Computed values

1. Zr2TiCl6 [Cm]: r2SCAN+rVV10 (remark: the magnetic order is undecided) largest atomic moment 0.49 μB, magnetisation 0.00 T, lead of parallel spins over the best other order 0.0 meV per magnetic atom
2. InAs (indium(III) arsenide), (311) slab: GGA-PBE surface energy 0.6 J/m2; vs experiment: InAs (F-43m): surface energy 0.43 J/m² (single crystal, (110) face, indentation)
3. Tl2HgSnS4 [I-42m]: r2SCAN+rVV10 energy of formation -0.4 eV/atom
4. Sr3Ga2P4 [C2/c]: r2SCAN+rVV10 energy of formation -1.1 eV/atom
5. wolframite-type iron orthoniobate: r2SCAN+U density 5.39 g/cm³
6. Ra4SrUO8 [C2/m]: r²SCAN energy of formation -3.1 eV/atom
7. LuAcWO6 [P6_322]: r²SCAN volume 15 Å³/atom
8. Pt2CrO6 [P2_1/c]: r2SCAN+U energy of formation -1.2 eV/atom
9. N4S4O3 [Fmm2]: r2SCAN+D4 net moment 0.0 μB/atom
10. Al(OH)F2 [Cc]: r²SCAN density 3.17 g/cm³, energy above competing phases 6 meV/atom, cohesive energy 5.04 eV/atom
11. Ag2MnF6 [P42/mnm]: GGA-PBE net moment 0.3 μB/atom
12. Li6Mg4O7 [R-3m]: r²SCAN energy of formation -2.4 eV/atom
13. rhombohedral K2Sn2O3 [R-3m]: r²SCAN electronic permittivity by r2SCAN 4.62
14. NaFePd2O6 [C2/m], compare: mixture: PBEsol against the same mixture energy in PBEsol above the mixture of its competing phases 13 meV per atom
15. Gd3Ir2In3Bi [P-6]: r²SCAN density 11.05 g/cm³, energy above competing phases -2 meV/atom, cohesive energy 4.77 eV/atom, states at Fermi level 0.40 per eV per atom
16. Ni2Mn3O6 [C2]: r2SCAN+U density 5.40 g/cm³, energy above competing phases 51 meV/atom